Computed values

[rev-vdW-DF2] Ru4CuPtAl6 (space group No. 12): formation energy = -0.7 eV per atom
[r²SCAN+D3(BJ)-ATM] LuGe2TaO8 (space group No. 82): computed band gap = 4.0 eV
[hybrid DFT (HSE06)] PdAl2 (space group No. 225), +3.6% biaxial strain in the (001) plane, other dimensions held: density of states within about 0.2 eV of the Fermi level = 0.345 states/eV per atom, mean Fermi velocity = 12.08 10⁵ m/s, energy relative to the unstrained cell = 32.48 meV/atom, mean in-plane stress, positive in tension = 7.801 GPa
[DFT (r2SCAN)] ordered Ba0.5Ca0.5Ag2Si2 (space group No. 65): formation energy = -0.3 eV per atom
[DFT-LDA] Rb2NaRhI4Br2 (space group No. 12): highest zone-centre vibration of the computed cell = 255.8 cm⁻¹, energy of mixing from Rb2NaRhBr6 and Rb2NaRhI6 in the P-3m1 structure = -0.589 meV/atom
[r²SCAN+SOC] Pd4Se (space group P-421c), -3% biaxial strain in the (001) plane, other dimensions held: density of states within about 0.2 eV of the Fermi level = 0.424 states/eV per atom, energy relative to the unstrained cell = 31.72 meV/atom, mean in-plane stress, positive in tension = -11.62 GPa
[vdW-DF2] Ir2CuZn (space group No. 99): lowest optical phonon at the zone centre (negative if imaginary) = 81.19 cm⁻¹
[PET-OMat-S (machine-learned potential)] CoNiCd2 (space group No. 123): lowest optical phonon at the zone centre (negative if imaginary) = 99.68 cm⁻¹